DFT results

IrCoCu2Al6 (No. 156), manganese-on-iridium substitution, 1 out of 4 by SevenNet-l3i5 (machine-learned potential) => substitutional energy 1.96 eV
HfSe3 (P21/m), Pd substituting for Se (site 3 of 3), 1 in 24 by r2SCAN+rVV10 => substitutional energy 2.49 eV